First-principles data

formula  space group  method  remark  E_mix (ref. Rb2Sb2Al2O7 and Rb2Bi2Al2O7, both P-3m1) [meV/atom]
Rb2BiSbAl2O7  P3m1  DFT-LDA  doubtful: it includes the strain energy of another functional's geometry  -1.412